calcite-type ferric borate [R3̄c]; PBEsol+U; maximum atom-resolved spin moment 3.946 μ_B; vs experiment: ordered moment = 4.7 μB (for Fe, 77 K)
PbFCl-type BaFCl; DFT (r2SCAN); a 4.400 Å; unit cell dimension c 7.228 Å; vs experiment: a = 4.38, c = 7.23 Å (E01 type, X-ray diffraction)
intermetallic Fe₅Co₃(100) slab [I4/mmm], 9.9 Å film; PET-OMat-S (machine-learned potential); surface energy 2.41 J m-2
indium aluminum antimonide (In₂Al₃Sb₅) [Imm2], (100)-oriented surface, 8.9 Å film; PET-MAD-S 1.6 (machine-learned potential); surface energy 0.56 J m-2
Hf2Mo3Si4 [P21/c], (100) surface, 12.5 Å film; r²SCAN+SOC; surface energy 2.01 J m-2
scandium iron germanide (ScFe₆Ge₄) [R3̄m], Al-on-Ge substitution (Al_Ge) (10-fold site), 1 in 16; MACE-MPA-0 (machine-learned potential) (remark: not the ground state); ΔE_sub -0.15 eV
Ge₇S₂Se₃Te₂ [Cm], neutral S-on-Te antisite defect (S_Te) (site 2 of 2), 42-atom cell, from the pure elements; DFT (LDA) (remark: doubtful: it includes the strain energy of another functional's geometry); defect formation energy -0.24 eV
Ir2In3, (0001) film, about 11 Å thick, with Zn for the outermost In; HISS; theoretical band gap 0.00 eV
intermetallic ScPdNiGa [F4̄3m], Hf-on-Sc substitution (Hf_Sc), 1 in 8; TASK; near-Fermi-level density of states (DOS, window half-width ≈ 0.4 eV) 0.518 states/eV per atom
intermetallic BaZn₃Ga₄ [P4/mmm], neutral Ba vacancy (V_Ba), 32-atom cell; r²SCAN+SOC; near-Fermi-level density of states (DOS, window half-width ≈ 0.4 eV) 0.387 states/eV per atom
TaWS₂Se₂ [P3m1], neutral S-on-W antisite defect (S_W), 24-atom cell, from the pure elements; DFT (LDA); defect formation energy 5.10 eV
SrRhGeSi₂ [I4mm], neutral Ge vacancy (V_Ge), 25-atom cell, from the pure elements; PET-MAD-S 1.6 (machine-learned potential); defect formation energy 1.70 eV
RuCo₂NiRh₂Al₆ [Pmm2]; DFT (r2SCAN); formation energy from the elements -0.81 eV/atom
intermetallic CaMg₂Pd₉ [P4/mmm], In-on-Mg substitution (In_Mg), 1 in 4; DFT (r2SCAN); a 4.011 Å; unit cell dimension c 11.95 Å; average nearest-neighbor distance at the 12-coordinate dopant site 2.811 Å; relative change in volume per atom 0.976 %
ZrIr2Zn [Fm-3m], (110) surface, 6.6 Å film; rev-vdW-DF2; WF 4.75 eV
Zr₄AsN₃ [Pm3̄m]; DFT-PBEsol; formation energy from the elements -1.23 eV/atom
Ti₂N₂O [Cmc2₁]; DFT (r2SCAN); volume per atom 16.4 Å³ per atom
scandium hafnium telluride (ScHfTe₄) [P2/m], two-dimensional crystal, 3 layers; r²SCAN+D3(BJ); WF 5.68 eV
Mg5STe4 [I-4m2], (100) surface, 9.0 Å film; HSEsol (remark: doubtful: the cells may differ in a second way, such as a distortion that only some of them made, so their differences needn't come from the stated change); CBM depth below vacuum 3.14 eV
Ta5Mo4 [P-3m1], Mn substituting for Mo (next to 8 Ta), 1 in 16; BEEF-vdW; near-Fermi-level density of states (DOS, window half-width ≈ 0.4 eV) 0.792 states/eV per atom
intermetallic Pt₂Pd₂Ni₅(100) slab [C2/m], 15.6 Å film; hybrid DFT (HSE06); magnetization M 0.67 μ_B/atom
intermetallic YCoGa₅ [P4/mmm], Fe-on-Co substitution (Fe_Co), 1 in 4; DFT-PBEsol; ΔE_sub 0.32 eV
lanthanum nickel phosphide (LaNi₈P₂) [C2/m], neutral Ni vacancy (V_Ni) (next to 9 Ni and 2 P), 33-atom cell, from the pure elements; rMS-RPBEl (remark: doubtful: it includes the strain energy of another functional's geometry); defect formation energy 1.30 eV
intermetallic Sr₂Rh₃Zn [R3̄m], neutral Zn vacancy (V_Zn), 24-atom cell, from the pure elements; DFT-PBEsol; defect formation energy 2.29 eV
Sn₂Mo₂S₅Se₃ [Cm]; rVV10; volume per atom 22.8 Å³ per atom
lithium barium copper phosphide (LiBa₂CuP₂) [P6̄m2], Cd-on-Li substitution (Cd_Li), 1 in 4; SevenNet-l3i5+D3(BJ) (machine-learned potential); ΔE_sub 0.56 eV
intermetallic AuCu₄(110) slab [I4/m], 8.3 Å film; DFT (r2SCAN); surface energy 1.70 J m-2; vs experiment: Cu0.8Au0.2 (alloy): mean surface energy = 1.16 J/m² (1123 K)
CdHgZnSe3 [Cm], (010) surface, 10.5 Å film; hybrid DFT (HSE06); theoretical band gap 1.82 eV
RaCrS2 [P4/nmm]; optPBE-vdW (remark: doubtful: it includes the strain energy of another functional's geometry); formation energy from the elements -1.40 eV/atom
thallium mercury chloride (TlHgCl₃) [Pnma], (100)-oriented surface, 9.1 Å film; DFT (LDA); CBM depth below vacuum 4.25 eV
Fe4PdNi5 [Pmmm]; DFT (r2SCAN); near-Fermi-level density of states (DOS, window half-width ≈ 0.4 eV) 0.662 states/eV per atom; spin polarization near the Fermi level -57.71 %; maximum atom-resolved spin moment 3.102 μ_B
PtNi2Al3 [Pmmm]; rev-vdW-DF2; near-Fermi-level density of states (DOS, window half-width ≈ 0.4 eV) 0.416 states/eV per atom